{"compound": "KV2Te2", "space_group": "I4/mmm", "system": "(001) surface", "method": "r2SCAN+rVV10", "surface energy γ [J m-2]": 0.4}
{"compound": "SrPbAs2", "space_group": "I-42d", "system": "(112) surface", "method": "r2SCAN+rVV10", "remark": "perhaps lowered by a distortion", "surface energy γ [J m-2]": 0.3}
{"compound": "Co2Rh", "space_group": "Fd-3m", "system": "(111) surface", "method": "r²SCAN", "surface energy γ [J m-2]": 2.5}
{"compound": "iron(III) tantalate", "space_group": "Cm", "system": "(001) face", "method": "r²SCAN", "remark": "may be polar", "surface energy γ [J m-2]": 0.6}